First-principles data

- triclinic C18H14AuCl2PS (space group P-1), recoil-free γ-ray resonance absorption by gold-197: r2SCAN+rVV10 quadrupole splitting (Au) 2.47 mm/s, field gradient Vzz (Au) 22.1 ×10²¹ V/m², field gradient's asymmetry (Au) 0.58
- hexagonal La3NiWO6S3 (space group P63/m): HSE06 hybrid DFT sizes of the largest moments within atomic spheres (Ni) 1.31 μB
- tetragonal Mg6ZnVO8 (space group P4/mmm): r2SCAN meta-GGA slowest magnon speed 1.6 km/s
- monoclinic NaTl3Pu2Se6 (space group C2/m): r2SCAN+rVV10 electrons per atom (filled shells, Tl 6s) 1.9, band centre from the valence band top (filled shells, Tl 6s) -4.17 eV, electrons per atom (filled shells, Tl 6p) 0.9, electrons per atom (filled shells, Pu 6d) 2.4, electrons per atom (filled shells, Pu 5f) 5.1, band centre from the valence band top (filled shells, Pu 5f) -1.37 eV